Compound  Symmetry  Theory  Result
SrFeP₂O₇  P2₁/c  HSE06  electronic part of the relative permittivity (εel) 2.72; refraction index 1.65; refractive index anisotropy (Δn) 0.009; below-bandgap Fresnel reflectance 0.060; electronic polarizability αe 12.3 Å³ per formula unit
MgFe2F6  Pnnm  HSE06  electronic part of the relative permittivity (εel) 2.17; refraction index 1.47; refractive index anisotropy (Δn) 0.030; below-bandgap Fresnel reflectance 0.037; electronic polarizability αe 7.52 Å³ per formula unit
Ba₂Cu₂Cd₂S₅  C2/m  HSE06  electronic part of the relative permittivity (εel) 5.72; refraction index 2.39; refractive index anisotropy (Δn) 0.133; below-bandgap Fresnel reflectance 0.168; electronic polarizability αe 37.2 Å³ per formula unit
RhTaO₄  I4₁md  r2SCAN  electronic part of the relative permittivity (εel) 7.58; ionic contribution to the dielectric constant 17.6; refraction index 2.75; refractive index anisotropy (Δn) 0.079; below-bandgap Fresnel reflectance 0.218; electronic polarizability αe 11.0 Å³ per formula unit